Calculations on Co4GeSi (P4/mmm) with HSE06 (remark: doubtful) yield a lowest zone-center optical phonon frequency (negative if imaginary) of -843.8 1/cm.
With r2SCAN, we obtain for Cu2Ga2SeS3 (C2) an average nearest-neighbor distance around Se (CN = 4) of 2.416 Å and an average nearest-neighbor distance around S (CN = 4) of 2.297 Å.
Calculations on Hf$_{3}$Ni$_{2}$Cu (P4/mmm) with HSE06 yield a lowest zone-center optical phonon frequency (negative if imaginary) of 36.08 1/cm.
With LC-ωPBE, we obtain for NaIrS$_{2}$ (R-3m) a calculated energy band gap of 7.48 eV.
With GAM, we obtain for YAg$_{3}$Ge (P4mm) an atomic volume of 22.1 Å^3/atom.
With r2SCAN, we obtain for Al3PAsSb (Cm) (remark: without LO-TO splitting) an ω$_{max}$(Γ) of 416 1/cm.
With r2SCAN, we obtain for CdMgAsO4F (C2/c) a CBM effective mass of 0.36 mₑ.
Calculations on MgGe$_{5}$ (P-62m) with TM yield an atomic volume of 17.8 Å^3/atom.
With PBEsol, we obtain for Ba4SeS2Te (Pmmm) (+0.5% uniaxial strain along [001]) (remark: without LO-TO splitting) an ω$_{max}$(Γ) of 192 1/cm.
With PBEsol, we obtain for Nb$_{2}$MoNi (P4/mmm) an electronic DOS in a window of about ±0.2 eV centered on the Fermi energy of 0.964 states/eV per atom, an average v$_{F}$ of 3.198 10⁵ m/s, a G$_{VRH}$ of 63.26 GPa, an E$_{Hill}$ of 172.9 GPa, an elastic modulus C$_{11}$ of 343.1 GPa and an elastic modulus C$_{12}$ of 175.0 GPa.
With PET-OMAD-S (machine-learned potential), we obtain for Ag2CdGeTe2Se2 (C2) (+1.5% biaxial strain in the (100) plane) an atomic volume of 28.6 Å^3/atom.
With r2SCAN+D3(BJ)-ATM, we obtain for BaPdBi2O6 (R3) (remark: without LO-TO splitting) an ω$_{max}$(Γ) of 642 1/cm.